Computed values

Task: estimate the r2SCAN result for InPS3 (Immm).
Answer: atomic volume 24.8 A^3/atom

Q: What does PBEsol give for the Mn-Fe compound MnFe5 (P1, no. 1) (remark: doubtful: a reported test of magnetic order or of stability may not show what is said of it)?
A: The atomic volume is 9.9 A^3/atom.

Task: estimate the PBEsol result for Zn4AlIn3N4O4 (P1, no. 1).
Answer: atomic volume 13.0 A^3/atom

Task: estimate the r2SCAN result for the Sc-Cu-Ga compound Sc2CuGa2 (P4/mbm, no. 127).
Answer: atomic volume 17.7 A^3/atom